First-principles data

Task: estimate the HSE06 hybrid DFT result for NbMn4P2 (0 0 1) (P42/mnm, No. 136) (5.4 Å thick film).
Answer: density of electronic states g(E) within roughly 0.4 eV on either side of the Fermi level 0.510 states/eV per atom

Task: estimate the HSE06 hybrid DFT result for ordered Mg0.5Cd0.5S (0 1 0) (Pmc21, No. 26) (14.1 Å thick film).
Answer: calculated electronic band gap 3.29 eV

Task: estimate the DFT (PBEsol) result for CuHgInTe3 (0 1 0) (Cm, No. 8) (11.1 Å thick film).
Answer: electron affinity 4.14 eV

Task: estimate the rev-vdW-DF2 result for HfNb4N5 (I4/m, No. 87).
Answer: density of electronic states g(E) within roughly 0.2 eV on either side of the Fermi level 0.319 states/eV per atom

Task: estimate the HISS result for LiCrGe2O6 (0 0 1) (C2/c, No. 15) (5.1 Å thick film).
Answer: electron affinity 3.94 eV

Task: estimate the PET-OMat-S (machine-learned potential) result for a (1 1 0)-oriented surface of strontium tungstate (SrWO4) (Cmc21, No. 36) (11.2 Å thick film).
Answer: surface formation energy 0.66 J m-2

Task: estimate the mBEEF result for neutral Mg on the Ni site (MgNi) in MgY2Ni (P4/mmm, No. 123) (supercell size: 32 atoms, reference: pure elements) (remark: doubtful: it includes the strain energy of another functional's geometry).
Answer: formation energy E_f 0.94 eV

Task: estimate the r2SCAN meta-GGA result for Ca2Au3Al4Si2 (1 1 0) (Cmmm, No. 65) (8.1 Å thick film).
Answer: mean nearest-neighbour distance 2.596 Å, distance between the top and bottom atomic planes of the slab 7.099 Å and minimum distance between any two atoms 2.312 Å

Q: What does vdW-DF give for Zn substituting for Si (5-fold site) in YIr2Si2 (P4/nmm) (12.5% Zn)?
A: The density of electronic states g(E) within roughly 0.4 eV on either side of the Fermi level is 0.472 states/eV per atom.

Task: estimate the optPBE-vdW result for Sc substituting for Zr (6-fold site) in Zr10FeSb5 (C2) (1 in 20) (remark: doubtful).
Answer: net magnetic moment of the simulation cell (spin only) 2.829 Bohr magnetons

Task: estimate the SevenNet-l3i5 (machine-learned potential) result for ZrV6Fe2 (C2/m, No. 12).
Answer: elastic Debye temperature θD 291.3 K

Task: estimate the r2SCAN+rVV10 result for a two-dimensional crystal of CoSeBr (Pmmn, No. 59) (2 layers thick).
Answer: E_vac − EF 6.06 eV